Calculated properties

When the electron-induced dipolar dissociation of gaseous HOCl into H⁻ and ClO⁺ is calculated with r2SCAN-D4//ωB97X-D3(BJ) (remark: not checked against measurements), the thermochemical threshold energy at 0 K is 13.75 eV.